## MnAl6Si2 (P-62m), (10-10) surface, 17.7 Å film
HSE06 results
remark: doubtful: it includes the strain energy of another functional's geometry
surface energy: 0.97 J/m2

## Ir₃Ru (P4/mmm, tetragonal), (110) slab, film thickness 5.7 Å
r²SCAN results
surface energy: 3.26 J/m2

## Pd4P (I41/a), (110) surface, 5.4 Å film
r2SCAN+rVV10 results
surface energy: 1.68 J/m2

## GaIn₂P₂As (P3̄m1, trigonal), (112̄0) slab, film thickness 9.5 Å
HSE06 results
remark: doubtful: it includes the strain energy of another functional's geometry
surface energy: 0.33 J/m2

## Mg4Au3In (R-3m), (10-10) surface, 5.4 Å film
PET-OMat-S (machine-learned potential) results
remark: doubtful: the cells may differ in a second way, such as a distortion that only some of them made, so their differences needn't come from the stated change
surface energy: 0.67 J/m2

## NiRu₄Y₅ (P4/mmm, tetragonal), (101) slab, film thickness 6.6 Å
r²SCAN results
surface energy: 1.88 J/m2

## CuAu2Te4 (C2/m), (001) surface, 12.1 Å film
PBEsol results
surface energy: 0.24 J/m2

## AlInAsSb (Pmmn, orthorhombic), (100) slab, film thickness 12.5 Å
HISS results
remark: doubtful: it includes the strain energy of another functional's geometry
surface energy: 0.28 J/m2

## VMnFeAl (F-43m), (110) surface, 4.0 Å film
PBEsol results
remark: doubtful
surface energy: 2.65 J/m2

## NiLaAs₂ (P4/nmm, tetragonal), (100) slab, film thickness 9.9 Å
BLYP results
remark: doubtful: it includes the strain energy of another functional's geometry
surface energy: 0.64 J/m2

## W₃Ti (Fm3̄m, cubic), (110) slab, film thickness 4.4 Å
HSE06 results
remark: doubtful: it includes the strain energy of another functional's geometry
surface energy: 3.19 J/m2

## Rb4NiO4 (C2/m), (010) surface, 12.7 Å film
PBEsol results
surface energy: 0.55 J/m2

## PdMgSr (Pnma, orthorhombic), (100) slab, film thickness 11.3 Å
mBEEF results
remark: doubtful: it includes the strain energy of another functional's geometry
surface energy: 0.81 J/m2

## hafnium monosulfide (HfS) (I4₁md, tetragonal), (100) slab, film thickness 11.8 Å
HSEsol results
remark: doubtful: it includes the strain energy of another functional's geometry
surface energy: 2.00 J/m2

## Ba₄SbTe₂Cl (I4/mmm, tetragonal), (100) slab, film thickness 3.4 Å
r2SCAN+D3(BJ)-ATM results
surface energy: 0.42 J/m2

## Ga₂PtCa (Cmcm, orthorhombic), (001) slab, film thickness 10.4 Å
PBEsol results
surface energy: 1.21 J/m2

## TiTaMoRh (F-43m), (110) surface, 8.8 Å film
HSE06 results
remark: doubtful: it includes the strain energy of another functional's geometry
surface energy: 2.87 J/m2

## Ba3Au4Cu2 (C2/m), (010) surface, 6.9 Å film
PBEsol results
surface energy: 0.76 J/m2

## U2O2Te (I4/mmm), (101) surface, 7.4 Å film
r²SCAN results
remark: doubtful: it includes the strain energy of another functional's geometry
surface energy: 0.83 J/m2

## AlGa₄P₅ (R3m, rhombohedral), (112̄0) slab, film thickness 7.7 Å
PBEsol results
surface energy: 0.89 J/m2

## GaNiV (I4mm, tetragonal), (110) slab, film thickness 15.1 Å
vdW-DF3-opt1 results
remark: doubtful: it includes the strain energy of another functional's geometry
surface energy: 2.06 J/m2

## LiZrRhSn (F-43m), (110) surface, 4.5 Å film
PBEsol results
surface energy: 1.65 J/m2

## Al₂PdFe₂B₂ (Cmmm, orthorhombic), (100) slab, film thickness 7.2 Å
PET-OMat-S (machine-learned potential) results
surface energy: 2.38 J/m2

## HgCaI₂ (R3̄m, rhombohedral), (112̄0) slab, film thickness 15.4 Å
WC results
surface energy: 0.27 J/m2

## Pd₂Ca₆Ge (P6̄2m, hexagonal), (101̄0) slab, film thickness 20.1 Å
BEEF-vdW results
remark: doubtful: it includes the strain energy of another functional's geometry
surface energy: 0.57 J/m2

## Hg₃S₂Se (Cmc2₁, orthorhombic), (010) slab, film thickness 10.9 Å
PBEsol results
surface energy: 0.20 J/m2

## WTi₆O₁₂ (R3̄, rhombohedral), (101̄1) slab, film thickness 11.3 Å
PBEsol results
surface energy: 0.73 J/m2

## NaBC (P6₃/mmc, hexagonal), (112̄0) slab, film thickness 8.4 Å
PBEsol results
surface energy: 1.50 J/m2

## AgAu₃ (P6₃/mmc, hexagonal), (0001) slab, film thickness 7.2 Å
r2SCAN+rVV10 results
remark: doubtful: it includes the strain energy of another functional's geometry
surface energy: 1.13 J/m2

## GaInPt₄Y₂ (P3̄m1, trigonal), (101̄0) slab, film thickness 7.7 Å
r²SCAN results
surface energy: 1.71 J/m2

## USbSe (P4/nmm, tetragonal), (100) slab, film thickness 8.2 Å
PBEsol results
surface energy: 0.94 J/m2

## In₂PdLa₃Mg₃ (P6̄2m, hexagonal), (101̄0) slab, film thickness 19.8 Å
HSE06 results
remark: doubtful: it includes the strain energy of another functional's geometry
surface energy: 1.04 J/m2